{"compound": "K2NaAs", "space_group": "P6_3/mmc", "method": "r²SCAN+rVV10 shifted to the HSE06 gap", "calculated optical absorption onset relative to E_g [eV]": 0.21, "direct absorption onset at α = 10 μm⁻¹ [eV]": 2.11, "589 nm absorption coefficient due to k-conserving transitions [per μm]": 9.9, "ideal solar cell efficiency for a 0.5 μm thick absorber with direct absorption only [%]": 22.4}
{"compound": "La5Te5S2", "space_group": "C2/m", "method": "r²SCAN+rVV10", "elastic constant C11 [GPa]": 83.1, "elastic constant C12 [GPa]": 46.1, "elastic constant C13 [GPa]": 40.2, "elastic constant C22 [GPa]": 90.3, "elastic constant C23 [GPa]": 34.6, "elastic constant C33 [GPa]": 85.8}
{"compound": "RbNa2LiH4", "space_group": "Cmcm", "method": "DFT-HSE06", "calculated energy gap [eV]": 4.70}
{"compound": "Fr2LiAl3F12", "space_group": "R-3m", "method": "DFT-r2SCAN", "principal EFG component V_zz at the Fr site [×10²¹ V/m²]": 2.39, "η_Q(Fr)": 0.00, "principal EFG component V_zz at the Li site [×10²¹ V/m²]": -0.033, "η_Q(Li)": 0.00, "size of the Li NMR quadrupolar coupling C_Q [MHz]": 0.032, "highest Li NQR frequency [MHz]": 0.016}
{"compound": "Ta3ZnC2", "space_group": "P6_3/mmc", "method": "DFT-r2SCAN", "bare conduction-electron plasma energy E_p [eV]": 3.25, "lowest principal unscreened plasma frequency [eV]": 2.94, "lowest plasmon energy ħω_pl [eV]": 19.65, "absorptance averaged over the solar spectrum in the opaque limit [%]": 44, "visible light transmission (VLT) through a 10 nm film [%]": 17, "energy width ΔE of the hyperbolic window [eV]": 0.00}
{"compound": "Zr3Ir2CuZnAl2", "space_group": "Amm2", "method": "DFT-r2SCAN", "size of the Zn NMR quadrupolar coupling C_Q [MHz]": 7.66, "highest Zn NQR frequency [MHz]": 2.04, "principal EFG component V_zz at the Al site [×10²¹ V/m²]": 1.47, "η_Q(Al)": 0.87, "size of the Al NMR quadrupolar coupling C_Q [MHz]": 5.21, "highest Al NQR frequency [MHz]": 1.41}
{"compound": "ordered Ga0.25Al0.75N", "space_group": "Pmn2_1", "method": "DFT-r2SCAN", "avg. Bader charge (Ga) [e]": 1.64, "avg. Bader charge (Al) [e]": 2.49, "avg. Bader charge (N) [e]": -2.27}
{"compound": "La2AgIn", "space_group": "P4/mmm", "method": "DFT-r2SCAN", "bare conduction-electron plasma energy E_p [eV]": 3.62, "lowest principal unscreened plasma frequency [eV]": 3.50, "lowest plasmon energy ħω_pl [eV]": 10.94, "plasmonic quality factor −ε_1/ε_2 at 633 nm": 0.25, "absorptance averaged over the solar spectrum in the opaque limit [%]": 41, "visible light transmission (VLT) through a 10 nm film [%]": 28}
{"compound": "LaY2Au3", "space_group": "P4/mmm", "method": "DFT-r2SCAN", "NN Y–Au separation [angstrom]": 3.05, "NN La–Au separation [angstrom]": 3.31}
{"compound": "K3FeO4", "space_group": "Pnma", "method": "DFT-HSE06", "calculated energy gap [eV]": 2.05}
{"compound": "NbPS6", "space_group": "I4_1/acd", "method": "DFT-r2SCAN", "r2SCAN band gap before spin-orbit correction [eV]": 0.66}
{"compound": "RbTl2Br3", "space_group": "Immm", "method": "r²SCAN+rVV10", "electron effective mass along [010] [m_e]": 0.45, "m_e* along a [m_e]": 0.46, "electron effective mass m_e* along the c direction [m_e]": 11}